Calculated properties

| crystal | space group | case | theory | remark | result |
|---|---|---|---|---|---|
| In2VO5 | No. 63 | (010) surface plane, d_slab = 10.7 Å | hybrid DFT (HSE06) | doubtful: it includes the strain energy of another functional's geometry | surface formation energy 1.11 J/m2 |
| Ta3NbV | C2/m | (100) surface, 19.8 Å film | mBEEF | - | work function 3.65 eV |
| rock-salt ZrC | Fm-3m | Cd substituting for Zr, 25% Cd | MGGAC | - | average DOS within approximately ±0.4 eV of the Fermi level 0.297 states/eV per atom |
| MgMoN2 | P63/mmc | Bi substituting for Mg, 1 in 8 | DFT (r2SCAN) | - | energy of substitution 8.54 eV |
| PH4Br | No. 129 | two-dimensional structure, 1L | rVV10 | - | ionization energy 6.43 eV |
| Cs3VO2S2 | No. 44 | - | DFT-PBEsol | - | atomic volume 31.9 Å³ per atom |
| Y2Ag2MgGa2 | No. 12 | - | DFT-PBEsol | - | polycrystalline longitudinal sound velocity 4.286 km s⁻¹; aggregate shear-wave velocity V_S 2.242 km s⁻¹; θ_D from elastic constants 272.6 K |
| RuIr4 | No. 166 | (10-11) surface plane, d_slab = 7.0 Å | DFT-PBEsol | - | work function 5.30 eV |
| tetragonal perovskite SrRuO3 | No. 140 | - | DFT (r2SCAN) | - | unit-cell parameter a 5.515 Å; c 7.976 Å |
| 6H-Ba3SrTa2O9 | - | neutral tantalum vacancy defect (Vac_Ta), 30-atom supercell | PBEsol+SOC | - | magnitude of the largest atomic orbital magnetic moment 0.001 μ_B |
| fluorite-type AuAl2 | - | copper substituting for aluminum (Cu_Al), 1-in-32 replacement | r2SCAN+SOC | doubtful | energy of substitution 1.19 eV |
| Cu3Sn2Bi | No. 194 | antimony substituting for tin (Sb_Sn), 1-in-12 replacement | SG4 | doubtful: it includes the strain energy of another functional's geometry | energy of substitution 0.10 eV |
| Cr3Ir | No. 71 | - | DFT-PBEsol | - | unit-cell parameter a 2.852 Å; unit-cell parameter b 4.164 Å; c 8.073 Å; mass per unit volume 12.06 g/cc; average nearest-neighbor distance ⟨d_NN⟩ 2.394 Å; average distance from Ir to its 14 nearest neighbors 2.669 Å |
| InAlPSb | No. 156 | bismuth substituting for antimony (Bi_Sb), 25% Bi-doped | MS-B86bl | - | average DOS within approximately ±0.4 eV of the Fermi level 0.106 states/eV per atom |
| Mo6AgSe8 Chevrel phase | - | neutral selenium vacancy defect (Vac_Se) (next to 1 Ag and 3 Mo), 30-atom supercell, elemental reference states | DFT-PBEsol | - | formation enthalpy 2.23 eV |
| AlB2-type MnB2 | No. 191 | copper substituting for manganese (Cu_Mn), 1-in-8 replacement | DFT (r2SCAN) | - | energy of substitution 2.61 eV |